First-principles data

threefold F in HfO2, 3 nm on 1.45 nm of SiO2 with a dipole of −0.14 V; PBEsol; equivalent oxide thickness: 2.13 nm